Calculated properties

At the optB88-vdW level, Be3Li6Si2Ge (Imm2, no. 44) (remark: doubtful) shows a conduction-band effective mass of 0.45 m₀.

At the PBEsol+D3(BJ) level, Ga2Te5 (I4/m, no. 87) shows a conduction-band effective mass of 0.12 m₀.

According to HSE06, GeBi2S4 (R-3m, no. 166) has a conduction-band effective mass of 0.23 m₀.

According to TASK, half-Heusler SnCoTa (F-43m, no. 216) has a conduction-band effective mass of 1.15 m₀.

According to WC, Sc2LuMg3N3O3 (C2/m, no. 12) has a conduction-band effective mass of 0.20 m₀.

According to HSE03, GaAgNaBO4 (I-4, no. 82) has a conduction-band effective mass of 0.38 m₀.

At the HSE06 level, ordered Ge0.5Sn0.5Se0.75Te0.25 (Amm2, no. 38) shows a conduction-band effective mass of 0.23 m₀.

At the HSE06 level, YBiO4 (I41/amd) shows a conduction-band effective mass of 0.34 m₀.

According to optB88-vdW, ordered Lu2Zr1.5Ti0.5O7 (R-3m, no. 166) has a conduction-band effective mass of 0.66 m₀.

According to HSE06, LiRbH2BrCl3 (P1, no. 1) has a conduction-band effective mass of 0.46 m₀.

According to PBEsol, ordered In0.2Ga0.8P0.8As0.2 (R3m, no. 160) has a conduction-band effective mass of 0.08 m₀.

At the TM level, Fr3OI (P6_3/mmc, no. 194) shows a conduction-band effective mass of 0.27 m₀.